{"formula": "rubidium manganese sulfide Rb2Mn3S4", "sg": "Ibam", "case": "neutral missing S atom, 36 atoms per supercell", "xc": "PBEsol+DMFT", "remark": "not the ground state", "largest lasting moment of a d shell in the paramagnet [μB]": 4.827, "largest instantaneous moment of a d shell [μB]": 4.845}
{"formula": "Si2N2O", "sg": "Cmc21", "case": "Cu substituting for Si, 1 in 16", "xc": "PBEsol+DMFT", "largest lasting moment of a d shell in the paramagnet [μB]": 0.096, "largest instantaneous moment of a d shell [μB]": 0.595}
{"formula": "barium niobium oxide BaNb5O8", "sg": "P4/m", "xc": "PBEsol+DMFT", "largest lasting moment of a d shell in the paramagnet [μB]": 0.056, "largest instantaneous moment of a d shell [μB]": 1.541}
{"formula": "CuAl2-type iron digermanide", "case": "Rh dopant on a Fe site, sublattice concentration 1/8", "xc": "PBEsol+DMFT", "largest lasting moment of a d shell in the paramagnet [μB]": 1.127, "largest instantaneous moment of a d shell [μB]": 1.951}
{"formula": "Ta-Co compound TaCo5", "sg": "Cmmm", "case": "(100) slab, d_slab = 5.3 Å", "xc": "PBEsol+DMFT", "largest lasting moment of a d shell in the paramagnet [μB]": 1.408, "largest instantaneous moment of a d shell [μB]": 1.797, "mass enhancement of the quasiparticles": 3.453}
{"formula": "nickel silicide Ni8Si", "sg": "I4/mmm", "xc": "PBEsol+DMFT", "largest lasting moment of a d shell in the paramagnet [μB]": 0.195, "largest instantaneous moment of a d shell [μB]": 1.025}
{"formula": "tantalum chromium boride TaCrB4", "sg": "P6/mmm", "case": "(11-20) slab, d_slab = 9.2 Å", "xc": "PBEsol+DMFT", "largest lasting moment of a d shell in the paramagnet [μB]": 0.784, "largest instantaneous moment of a d shell [μB]": 2.050, "mass enhancement of the quasiparticles": 1.462}
{"formula": "ordered HfTa0.5Nb0.5O4", "sg": "Cmm2", "case": "neutral missing O atom (site 3 of 4), 24 atoms per supercell", "xc": "PBEsol+DMFT", "largest lasting moment of a d shell in the paramagnet [μB]": 0.697, "largest instantaneous moment of a d shell [μB]": 1.567}
{"formula": "Y-Ni-Sn-Al compound YNi4SnAl2", "sg": "C2/m", "xc": "PBEsol+DMFT", "largest lasting moment of a d shell in the paramagnet [μB]": 0.063, "largest instantaneous moment of a d shell [μB]": 0.960, "mass enhancement of the quasiparticles": 1.169}
{"formula": "ordered YPt2In0.5Al0.5", "case": "film, in (10-10) orientation,, thickness ~8 Å, Co replacing the outermost Pt atoms", "xc": "PBEsol+DMFT", "largest lasting moment of a d shell in the paramagnet [μB]": 1.022, "largest instantaneous moment of a d shell [μB]": 1.605, "mass enhancement of the quasiparticles": 2.542}
{"formula": "V-Mn-Ni-Ga compound VMnNiGa", "sg": "F-43m", "xc": "PBEsol+DMFT", "largest lasting moment of a d shell in the paramagnet [μB]": 0.516, "largest instantaneous moment of a d shell [μB]": 1.981, "mass enhancement of the quasiparticles": 1.507}
{"formula": "Mg-Zr-Mo compound MgZr2Mo", "sg": "P4/mmm", "xc": "PBEsol+DMFT", "largest lasting moment of a d shell in the paramagnet [μB]": 0.106, "largest instantaneous moment of a d shell [μB]": 1.725, "mass enhancement of the quasiparticles": 1.040}
{"formula": "SrAgVTe3", "sg": "P21/m", "case": "(001) surface, 9.4 Å film", "xc": "PBEsol+DMFT", "largest lasting moment of a d shell in the paramagnet [μB]": 2.471, "largest instantaneous moment of a d shell [μB]": 2.800}
{"formula": "alpha-VSr2O4", "sg": "I4/mmm", "xc": "PBEsol+DMFT", "largest lasting moment of a d shell in the paramagnet [μB]": 0.666, "largest instantaneous moment of a d shell [μB]": 1.575}
{"formula": "cesium hexachlororuthenate(IV)", "sg": "Fm-3m", "case": "(110) slab, d_slab = 7.2 Å", "xc": "PBEsol+DMFT", "largest lasting moment of a d shell in the paramagnet [μB]": 1.750, "largest instantaneous moment of a d shell [μB]": 2.131}
{"formula": "lanthanum cobalt nickel silicide La2Co3NiSi4", "sg": "P-4m2", "case": "neutral missing Co atom (site 1 of 3), 30 atoms per supercell", "xc": "PBEsol+DMFT", "largest lasting moment of a d shell in the paramagnet [μB]": 0.475, "largest instantaneous moment of a d shell [μB]": 1.442}
{"formula": "manganese boride Mn5B3", "sg": "Fmmm", "case": "neutral missing B atom (10-fold site), 32 atoms per supercell", "xc": "PBEsol+DMFT", "largest lasting moment of a d shell in the paramagnet [μB]": 1.344, "largest instantaneous moment of a d shell [μB]": 2.364}
{"formula": "Fe3Al", "sg": "Fm-3m", "case": "Ga substituting for Fe (next to 8 Fe), 4.17% Ga", "xc": "PBEsol+DMFT", "largest lasting moment of a d shell in the paramagnet [μB]": 2.327, "largest instantaneous moment of a d shell [μB]": 2.618}
{"formula": "Ta-Ni compound TaNi", "sg": "P4/nmm", "xc": "PBEsol+DMFT", "largest lasting moment of a d shell in the paramagnet [μB]": 0.054, "largest instantaneous moment of a d shell [μB]": 1.041, "mass enhancement of the quasiparticles": 1.107}
{"formula": "cesium copper hafnium fluoride Cs2Cu3HfF12", "sg": "R-3m", "xc": "PBEsol+DMFT", "remark": "not the ground state", "largest lasting moment of a d shell in the paramagnet [μB]": 0.970, "largest instantaneous moment of a d shell [μB]": 0.987}
{"formula": "Mn-Ir-Al compound MnIr2Al4", "sg": "R-3m", "case": "(0001) slab, d_slab = 6.7 Å", "xc": "PBEsol+DMFT", "largest lasting moment of a d shell in the paramagnet [μB]": 3.163, "largest instantaneous moment of a d shell [μB]": 3.368}
{"formula": "Ta-Fe compound Ta5Fe", "sg": "P4/mmm", "xc": "PBEsol+DMFT", "largest lasting moment of a d shell in the paramagnet [μB]": 0.454, "largest instantaneous moment of a d shell [μB]": 1.830, "mass enhancement of the quasiparticles": 1.195}
{"formula": "Sc-Ru-Pt compound Sc3RuPt2", "sg": "P4/mmm", "case": "(110) slab, d_slab = 9.3 Å", "xc": "PBEsol+DMFT", "largest lasting moment of a d shell in the paramagnet [μB]": 0.067, "largest instantaneous moment of a d shell [μB]": 1.441, "mass enhancement of the quasiparticles": 1.042}
{"formula": "Mn2Rh3Ge", "sg": "P-3m1", "xc": "PBEsol+DMFT", "largest lasting moment of a d shell in the paramagnet [μB]": 3.881, "largest instantaneous moment of a d shell [μB]": 3.992}
{"formula": "inverse perovskite InTi3N", "case": "Sn dopant on a Ti site, x_Sn = 16.7%", "xc": "PBEsol+DMFT", "largest lasting moment of a d shell in the paramagnet [μB]": 0.351, "largest instantaneous moment of a d shell [μB]": 1.607}
{"formula": "NaBTiO4", "sg": "I-4", "case": "(100) slab, d_slab = 4.9 Å", "xc": "PBEsol+DMFT", "largest lasting moment of a d shell in the paramagnet [μB]": 0.000, "largest instantaneous moment of a d shell [μB]": 1.208}
{"formula": "lutetium manganese selenide Lu2MnSe4", "sg": "I41/amd", "case": "Zr dopant on a Lu site, sublattice concentration 1/8", "xc": "PBEsol+DMFT", "largest lasting moment of a d shell in the paramagnet [μB]": 4.781, "largest instantaneous moment of a d shell [μB]": 4.804}
{"formula": "Ti-Al compound TiAl12", "sg": "Im-3", "xc": "PBEsol+DMFT", "largest lasting moment of a d shell in the paramagnet [μB]": 0.265, "largest instantaneous moment of a d shell [μB]": 1.684, "mass enhancement of the quasiparticles": 1.068}
{"formula": "rhombohedral chromium(III) chloride", "case": "two-dimensional crystal, 1-layer", "xc": "PBEsol+DMFT", "largest lasting moment of a d shell in the paramagnet [μB]": 3.046, "largest instantaneous moment of a d shell [μB]": 3.210}
{"formula": "WCrFeAl", "sg": "F-43m", "case": "(110) surface, 8.3 Å film", "xc": "PBEsol+DMFT", "largest lasting moment of a d shell in the paramagnet [μB]": 3.061, "largest instantaneous moment of a d shell [μB]": 3.411}
{"formula": "molybdenum indium fluoride MoInF6", "sg": "R-3", "xc": "PBEsol+DMFT", "largest lasting moment of a d shell in the paramagnet [μB]": 2.882, "largest instantaneous moment of a d shell [μB]": 2.973}
{"formula": "W2VSnS8", "sg": "Imm2", "case": "neutral S vacancy (site 4 of 4), 24-atom cell", "xc": "PBEsol+DMFT", "largest lasting moment of a d shell in the paramagnet [μB]": 1.014, "largest instantaneous moment of a d shell [μB]": 1.966}